DFT results

We ran SevenNet-0 (machine-learned potential) on neutral interstitial As (As_i) in In3AlAs4 (indium aluminum arsenide) in R3m (supercell size: 48 atoms, reference: pure elements) and found that its formation energy E_f is 1.3 eV.

We ran PET-MAD-S 1.6 (machine-learned potential) on a neutral N interstitial (N_i) in HfCo2NiSi5 (hafnium cobalt nickel silicide) in P3m1 (supercell size: 36 atoms, reference: pure elements) and found that its formation energy E_f is -1.5 eV.

We ran HSE06 on a neutral Sb-on-Al antisite (site 2 of 2) in Ga4Al2AsSb5 in P1 (36-atom cell, from the pure elements) (remark: doubtful: it includes the strain energy of another functional's geometry) and found that its formation energy E_f is 2.3 eV.

When a neutral Pd antisite on the Au site (Pd_Au) (next to 1 Al, 7 Au and 4 Pd) in Pd-Au-Al compound PdAu3Al in C2/m (supercell size: 30 atoms, reference: pure elements) is calculated with r²SCAN, the formation energy E_f is -0.3 eV.

We ran HSE06 on a neutral Ni vacancy (V_Ni) in Sr-Ni-Cu compound Sr2NiCu in R3m (supercell size: 28 atoms, reference: pure elements) (remark: doubtful: it includes the strain energy of another functional's geometry) and found that its formation energy E_f is 0.3 eV.

We ran r²SCAN on a neutral H interstitial (H_i) in 2H-vanadium diselenide (V-rich environment, 24 atoms per supercell) (remark: doubtful: it includes the strain energy of another functional's geometry) and found that its formation energy E_f is 0.1 eV.

When a neutral Ni vacancy (V_Ni) (site 3 of 3) in Pt-Ni-Ag-Al compound PtNi6AgAl8 in Cmmm (supercell size: 32 atoms, reference: pure elements) is calculated with PET-OMat-S (machine-learned potential), the formation energy E_f is 1.3 eV.

We ran PET-OMAD-S (machine-learned potential) on a neutral In vacancy (V_In) (site 2 of 4) in In-Sn-Bi compound In9SnBi2 in P4/mmm (supercell size: 24 atoms, reference: pure elements) and found that its formation energy E_f is 0.4 eV.

When a neutral Sc vacancy (V_Sc) (next to 2 C and 1 O) in Sc8C3Se4O in R-3m (supercell size: 32 atoms, reference: pure elements) is calculated with optB88-vdW (remark: doubtful: it includes the strain energy of another functional's geometry), the formation energy E_f is 3.5 eV.

When a neutral S antisite on the Te site (S_Te) in ZrPtS3Te in P3m1 (supercell size: 24 atoms, reference: pure elements) is calculated with vdW-DF-C09 (remark: doubtful: it includes the strain energy of another functional's geometry), the formation energy E_f is -0.9 eV.

We ran r²SCAN on a neutral Ti antisite on the Mo site (Ti_Mo) in Ti-Mo-Mn compound TiMoMn4 in F-43m (supercell size: 24 atoms, reference: pure elements) and found that its formation energy E_f is -0.7 eV.

We ran PBEsol on a neutral Pd vacancy (V_Pd) (6-fold site) in Sr3Pd7Si2 (strontium palladium silicide) in C2/m (supercell size: 36 atoms, reference: pure elements) and found that its formation energy E_f is 2.0 eV.

When a neutral Ga vacancy (V_Ga) (site 4 of 7) in Ga7P6Sb in R3m (supercell size: 42 atoms, reference: pure elements) is calculated with MACE-MPA-0 (machine-learned potential), the formation energy E_f is 3.0 eV.

When a neutral P vacancy (V_P) (next to 1 Al and 3 Ga) in Ga4AlP3Sb2 in Cm (supercell size: 30 atoms, reference: pure elements) is calculated with HSE06 (remark: doubtful: it includes the strain energy of another functional's geometry), the formation energy E_f is 3.8 eV.

When a neutral Sr antisite on the Sn site (Sr_Sn) in Sr-Zn-Sn compound Sr2Zn6Sn3 in P31m (supercell size: 33 atoms, reference: pure elements) is calculated with PET-OMat-S (machine-learned potential), the formation energy E_f is 1.1 eV.

When a neutral Ag vacancy in TaCo4Ag in F-43m (24-atom cell, from the pure elements) is calculated with HSE06 (remark: doubtful: it includes the strain energy of another functional's geometry), the formation energy E_f is 1.5 eV.

We ran HSE06 on a neutral C vacancy (V_C) in Ti5CN4 in I4/mmm (supercell size: 50 atoms, reference: pure elements) (remark: doubtful: it includes the strain energy of another functional's geometry) and found that its formation energy E_f is 1.0 eV.

We ran r²SCAN on a neutral In vacancy in InGa3As4 in P3m1 (32-atom cell, from the pure elements) (remark: doubtful) and found that its formation energy E_f is 3.0 eV.

We ran r²SCAN on a neutral In antisite on the As site (In_As) (site 4 of 5) in In6As5Sb in C2 (supercell size: 36 atoms, reference: pure elements) and found that its formation energy E_f is 2.1 eV.

We ran PET-OMat-S (machine-learned potential) on a neutral Au vacancy (V_Au) in Pd-Au-Ag-In compound Pd2Au3AgIn3 in P-62m (supercell size: 27 atoms, reference: pure elements) and found that its formation energy E_f is 0.3 eV.

When a neutral Mo vacancy (V_Mo) (site 2 of 3) in Mo-Ni-Cu-Al compound Mo4NiCuAl10 in Pmmm (supercell size: 32 atoms, reference: pure elements) is calculated with SevenNet-l3i5 (machine-learned potential), the formation energy E_f is 1.2 eV.

We ran r2SCAN+rVV10 on a neutral Al vacancy (Vac_Al) in Ti-V-Al compound TiVAl2 in I4/mmm (supercell size: 36 atoms, reference: pure elements) (remark: doubtful) and found that its formation energy E_f is 3.2 eV.

When a neutral Sb vacancy (V_Sb) (site 2 of 7) in Ga6AlSb7 (gallium aluminum antimonide) in Cm (supercell size: 42 atoms, reference: pure elements) is calculated with SevenNet-0+D3(BJ) (machine-learned potential), the formation energy E_f is 1.9 eV.

When a neutral Cd vacancy (V_Cd) (site 5 of 6) in Cd8S7Se in Pmm2 (supercell size: 32 atoms, reference: pure elements) is calculated with r2SCAN+D3(BJ)-ATM, the formation energy E_f is 4.2 eV.